First-principles data

Q: What does optB88-vdW//r2SCAN+rVV10 give for the reaction Hf(NMe2)4 → C8H23HfN4* + H* (by C-H scission; Hf(NMe2)4 = tetrakis(dimethylamido)hafnium) at a full inhibitor layer of butanethiol (bound by BuSH → C4H9S* + H*; 5.1 per nm²), less one molecule per cell, on bare C54-phase TiSi₂(001) (A = 1.57 nm² per cell) (remark: not checked against measurements; an unconfirmed saddle; the slab has a lower form)?
A: The ΔE‡ relative to the separated reactants is 1.20 eV, the activation energy Ea referenced to the adsorbed state is 2.11 eV and the ΔE‡ shift of the TS level by the inhibitor (inhibited − uninhibited, best site on each) is 3.50 eV.

Q: What does rev-vdW-DF2//r2SCAN+rVV10 give for the reaction HfCl4 → HfCl3* + Cl* at a full inhibitor layer of 1,2-ethanedithiol (bound by ethanedithiol → C2H4* + 2 S* + H2; 2.0 per nm²), less one molecule per cell, on bare (110) face of tungsten (A = 1.48 nm² per cell) (remark: not checked against measurements; from a constrained structure, not a true saddle; the inhibitors move aside, over an unknown barrier)?
A: The ΔE‡ relative to the separated reactants is -1.76 eV, the activation energy Ea referenced to the adsorbed state is 0.19 eV and the ΔE‡ shift of the TS level by the inhibitor (inhibited − uninhibited, best site on each) is 0.85 eV.

Task: estimate the HSE06-D3(BJ)//r2SCAN+rVV10 result for the reaction [C5H7O2]* + Ru(C6H6)(chd) → [C5H7O2]Ru(C6H6)* + chd (Ru(C6H6)(chd) = (benzene)(1,3-cyclohexadiene)ruthenium) at a full inhibitor layer of acetylacetone (enol) (bound by Hacac + NH2* → C5H7O2* + NH3; 3.4 per nm²) on amorphous Si₃N₄ with surface densities of 4.3 NH₂ and 4.3 NH per nm² (A = 1.16 nm² per cell) (remark: not checked against measurements; from a constrained structure, not a true saddle; its edge-sharing tetrahedra may be unusually reactive; one patch of a glass that a learned potential made; the products lie above the transition state; the slab has a lower form).
Answer: ΔE‡ relative to the separated reactants 2.38 eV

Task: estimate the r2SCAN+rVV10 result for the reaction [C4H9O3P]H* + HfCl4 → [C4H9O3P]HfCl3* + HCl at a full inhibitor layer of butylphosphonic acid (bound by BuPO3H2 → PC4H10O3* + ½ H2; 5.9 per nm²), less one molecule per cell, on bare (110) face of molybdenum (A = 1.54 nm² per cell) (remark: not checked against measurements; a higher saddle may lie on the way; a lower path may exist; the reference layer relaxed to a lower form).
Answer: ΔE‡ relative to the separated reactants 1.89 eV and activation energy Ea referenced to the adsorbed state 2.29 eV

Task: estimate the r2SCAN+rVV10 result for the reaction Ru(PhEt)(Et-chd) → Ru(PhEt)* + Et-chd* (Ru(PhEt)(Et-chd) = (1-ethyl-1,4-cyclohexadiene)(ethylbenzene)ruthenium) at a full inhibitor layer of bis(dimethylamino)dimethylsilane (bound by SiMe2(NMe2)2 → SiC6H17N2* + ½ H2; 1.9 per nm²) on bare (0001) face of ruthenium (A = 1.57 nm² per cell) (remark: not checked against measurements; a higher saddle may lie on the way; from a constrained structure, not a true saddle; the inhibitors move aside, over an unknown barrier).
Answer: ΔE‡ relative to the separated reactants 2.68 eV, activation energy Ea referenced to the adsorbed state 3.45 eV and ΔE‡ shift of the TS level by the inhibitor (inhibited − uninhibited, best site on each) 4.79 eV

Q: What does optB88-vdW//r2SCAN+rVV10 give for the reaction MoO2Cl2 → MoO2Cl* + Cl* at a full inhibitor layer of 1-hexyne (bound by BuCCH → C6H9* + ½ H2; 5.6 per nm²) on clean TiN(100) surface (A = 1.78 nm² per cell) (remark: not checked against measurements; from a constrained structure, not a true saddle; the top may be a constrained point on the way into the layer)?
A: The ΔE‡ relative to the separated reactants is 0.09 eV and the ΔE‡ shift of the TS level by the inhibitor (inhibited − uninhibited, best site on each) is 3.57 eV.

Task: estimate the HSE06-D3(BJ)//r2SCAN+rVV10 with a ωB97M-V cluster correction result for the etch step (*O)2SiF2 + HCl(g) + H2O(g) → (*O)SiClF2 + *OH + H2O(g) (HCl breaking the Si-O back bond, with H2O as the proton's relay) on hydroxylated α-quartz SiO₂(0001) (9.7 geminal silanols/nm²) (simulation cell of 1.44 nm²) (remark: r2SCAN+rVV10 missed its lab check on barriers; a higher saddle may lie on the way; the saddle covers only a later part of the step).
Answer: saddle-point energy relative to the separated-reactant asymptote 0.65 eV

Task: estimate the HSE06-D3(BJ)//r2SCAN+rVV10 result for the reaction WF6 → WF5* + F* at a full inhibitor layer of aniline (bound by aniline + OH* → C6H6N* + H2O; 4.5 per nm²) on amorphous Al₂O₃ with 7.2 OH/nm² (A = 1.11 nm² per cell) (remark: not checked against measurements; a higher saddle may lie on the way; one patch of a glass that a learned potential made; the slab has a lower form).
Answer: ΔE‡ relative to the separated reactants 2.30 eV, activation energy Ea referenced to the adsorbed state 2.59 eV and ΔE‡ shift of the TS level by the inhibitor (inhibited − uninhibited, best site on each) 3.80 eV

Task: estimate the HSE06-D3(BJ)//r2SCAN+rVV10 result for the reaction [C4H4N]* + HfCl4 → Cl* + [C4H4N]HfCl3 at a full inhibitor layer of pyrrole (bound by pyrrole + OH* → C4H4N* + H2O; 3.3 per nm²), less one molecule per cell, on amorphous HfO₂ with 6.7 OH/nm² (A = 1.19 nm² per cell) (remark: not checked against measurements; from a constrained structure, not a true saddle; one patch of a glass that a learned potential made; the products lie above the transition state).
Answer: ΔE‡ relative to the separated reactants -1.07 eV

Task: estimate the optB88-vdW//r2SCAN+rVV10 result for the reaction [C6H6N]* + Hf(OiPr)4 → OiPr* + [C6H6N]Hf(OiPr)3 (Hf(OiPr)4 = tetraisopropoxohafnium) at a full inhibitor layer of aniline (bound by aniline → C6H6N* + ½ H2; 5.4 per nm²) on bare (111) face of copper (A = 1.48 nm² per cell) (remark: not checked against measurements; a surface atom is drawn up, over an unknown barrier; an inhibitor lifts off the surface, over an unknown barrier; an unconfirmed saddle).
Answer: ΔE‡ relative to the separated reactants 0.51 eV and activation energy Ea referenced to the adsorbed state 1.62 eV

Task: estimate the r2SCAN on r2SCAN+rVV10 geometries result for the reaction Si-CH3 + H2O → Si-OH + CH4 of one molecule with one Si-CH3 bond in porous low-k organosilicate glass (SiCOH) with two methyl groups per three Si atoms (simulated as Si₂₇C₁₈O₄₅H₅₄) (mean value for 3 representative bonds) (remark: barely checked against measurements; the glass is a bond-switching model; probably about 0.2 eV too low, to judge by coupled cluster on molecules).
Answer: TS energy (relative to the isolated molecule and bare glass) 1.96 eV and Ea (from the molecule's lowest state next to the bond) 2.21 eV

Q: What does PBE0-D3(BJ) on r2SCAN+rVV10 geometries give for the reaction Zr-O + NH3 → Zr-NH2 + H-O of one molecule with one Zr-O bond in amorphous phase of ZrO₂ (single 2.02 Å bond picked for low TS energy, attacked Zr 6-fold coordinated by O, leaving O 3-fold coordinated by Zr with its other bonds at 130° and 132° to this one) (remark: barely checked against measurements; a learned potential made the glass; other bonds change too; probably about 0.2 eV too low, to judge by coupled cluster on molecules; the search is unsure in glasses with a metal; the attacked bond doesn't fully break)?
A: The TS energy (relative to the isolated molecule and bare glass) is 0.60 eV.

Q: What does optB88-vdW//r2SCAN+rVV10 give for the reaction MoCp2H2 → MoH(C5H5)2* + H* (MoCp2H2 = bis(cyclopentadienyl)dihydridomolybdenum) on bare (111) face of platinum (A = 1.07 nm² per cell) (remark: r2SCAN+rVV10 missed its lab check on barriers; its electronic state is in doubt)?
A: The ΔE‡ relative to the separated reactants is -1.96 eV.

Q: What does r2SCAN on r2SCAN+rVV10 geometries give for the reaction Al-O + H2O → Al-OH + H-O of one molecule with one Al-O bond in amorphous phase of HfAl₂O₅ (mean value for 2 representative bonds) (remark: barely checked against measurements; a learned potential made the glass; probably about 0.2 eV too low, to judge by coupled cluster on molecules; the search is unsure in glasses with a metal; many such bonds gave no path; the molecule may have easier ways to react; at some sites the attacked bond doesn't fully break; at some sites a higher saddle may lie on the way; at some sites it includes a lasting rearrangement of the glass)?
A: The TS energy (relative to the isolated molecule and bare glass) is 1.56 eV.

Q: What does HSE06-D3(BJ)//r2SCAN+rVV10 give for the reaction O-H* + HfCl4 → O-HfCl3* + HCl at a full inhibitor layer of (dimethylamino)trimethylsilane (bound by SiMe3(NMe2) + H* → SiC3H9* + C2H7N; 3.4 per nm²), less one molecule per cell, on amorphous TiO₂ with 4.1 OH/nm² (A = 1.46 nm² per cell) (remark: not checked against measurements; one patch of a glass that a learned potential made)?
A: The ΔE‡ relative to the separated reactants is -0.96 eV, the activation energy Ea referenced to the adsorbed state is 0.98 eV, the ΔE‡ shift of the TS level by the inhibitor (inhibited − uninhibited, best site on each) is 0.71 eV, the ΔEr for forming the adsorbed products from the non-interacting reactants is -1.22 eV and the energy of the separated products relative to the separated reactants is -0.96 eV.

Task: estimate the PBE0-D3(BJ) on r2SCAN+rVV10 geometries result for the reaction Si-CH3 + HF → Si-F + CH4 of one molecule with one Si-CH3 bond in amorphous carbon-doped silicon oxide (SiCOH) with a methyl/Si molar ratio of one third (represented by Si₃₀C₁₀O₅₅H₃₀) (attack at the Si of one SiO3C1 unit, 1.83 Å bond taken as typical, leaving C attached to 3 H and 1 Si at 110°, 111° and 112° to this bond) (remark: barely checked against measurements; the glass is a bond-switching model; probably about 0.2 eV too low, to judge by coupled cluster on molecules).
Answer: TS energy (relative to the isolated molecule and bare glass) 1.60 eV and Ea (from the molecule's lowest state next to the bond) 2.01 eV

Task: estimate the PBE0-D3(BJ) on r2SCAN+rVV10 geometries result for the reaction Si-C + HCl → Si-Cl + H-C of one molecule with one Si-C bond in organosilicate glass (SiCOH) with CH2 as a quarter of its bridges (modelled as Si32C16O48H32) (at one 1.84 Å bond picked as typical, with the attacked Si bonded to 3 O and 1 C, and the leaving C to 2 H and 2 Si at angles of 105°, 106° and 132° to the bond) (remark: barely checked against measurements; the glass is a bond-switching model; probably about 0.2 eV too low, to judge by coupled cluster on molecules).
Answer: TS energy (relative to the isolated molecule and bare glass) 1.68 eV and Ea (from the molecule's lowest state next to the bond) 2.06 eV

Task: estimate the r2SCAN on r2SCAN+rVV10 geometries result for the reaction Si-CH3 + H2O → Si-OH + CH4 of one molecule with one Si-CH3 bond in a-SiC:H with 42 at.% H (modeled as Si₄₀C₄₄H₆₀) (one representative reaction site, r(Si–C) = 1.88 Å, first shell of attacked Si: 1 H + 3 C, of leaving C: 3 H + 1 Si, at 109°, 111° and 115° from the C–Si bond) (remark: barely checked against measurements; the glass is a bond-switching model; probably about 0.2 eV too low, to judge by coupled cluster on molecules).
Answer: TS energy (relative to the isolated molecule and bare glass) 2.55 eV and Ea (from the molecule's lowest state next to the bond) 2.34 eV